DFT results

crystal  symmetry  case  theory  remark  surface energy σ [J m-2]
LaY(BO3)2  Pmc21, No. 26  (102) slab  DFT (r2SCAN)  may be polar  1.11
Mo2ZnSi2  P4/mbm, No. 127  (221) slab  DFT (r2SCAN)  -  1.89
Lu2CuAl3  R-3m  (10-11) surface  DFT (r2SCAN)  -  1.52
Mg2PtTi2O8  C2/m, No. 12  (100) slab  DFT (r2SCAN)  -  0.88
Li5Ga2SbSe8  P-42m, No. 111  (001) slab  r2SCAN+rVV10  -  0.52
vanadium monosulfide  P63/mmc, No. 194  (010) slab  DFT (r2SCAN)  -  1.22
Pt8Cu3Ag5  R-3m, No. 166  (01-15) slab  r2SCAN+rVV10  -  1.95
Zr2GaC  P63/mmc  (10-11) surface  DFT (r2SCAN)  -  1.94
LuCoGa  Pnma, No. 62  (211) slab  DFT (r2SCAN)  -  1.53
ordered BiSe0.5S1.5  Cmc21, No. 36  (130) slab  r2SCAN+rVV10  -  0.47
Sc3C2  C2/m  (30-1) surface  DFT (r2SCAN)  -  1.24
spinel manganese gallate  -  (311) slab  r2SCAN+U  may be polar  1.49
CsPa3O8  R-3m  (0001) surface  r2SCAN+rVV10  may be polar  1.70
lead(II) oxide  I41/a, No. 88  (001) slab  DFT (r2SCAN)  -  0.33
Cs8PdI6  I4/mmm, No. 139  (111) slab  r2SCAN+rVV10  -  0.20
Sc2CoSi2  C2/m, No. 12  (20-1) slab  DFT (r2SCAN)  -  1.33
AgZn2InTe4  I-42m, No. 121  (001) slab  r2SCAN+rVV10  -  0.47
aluminum telluride  Cc, No. 9  (010) slab  r2SCAN+rVV10  perhaps lowered by a distortion  0.53
Li4Ba2SrBi4  Immm, No. 71  (121) slab  r2SCAN+rVV10  -  0.63
silver zinc tin sulfide  Pm, No. 6  (111) slab  r2SCAN+rVV10  -  0.49
KZr2O3  P63/mmc, No. 194  (0001) slab  DFT (r2SCAN)  -  0.13
PbHgS2  R-3m  (10-17) surface  r2SCAN+rVV10  -  0.40
lithium dimolybdate  P-1, No. 2  (110) slab  r2SCAN+U+rVV10  -  0.50
W2NiRu  Pmmn, No. 59  (001) slab, ISPIN = 1  DFT (r2SCAN)  -  2.59